Simulation summary

a film of Pna2_1 ZnSiN2 (100) on C2/m HgCdO2 (100) was studied in r²SCAN+rVV10 with HSE06 band edges, where its valence band lineup (film measured from the substrate) equals 0.257 eV and its conduction band lineup (film measured from the substrate) equals 3.29 eV. Within r²SCAN+rVV10 with HSE06 band edges, P-421m AgYTe2(101) on I-4 BAsO4(100), fit 2 is found to have a valence band lineup (film measured from the substrate) of 4.92 eV and a conduction band lineup (film measured from the substrate) of -0.386 eV.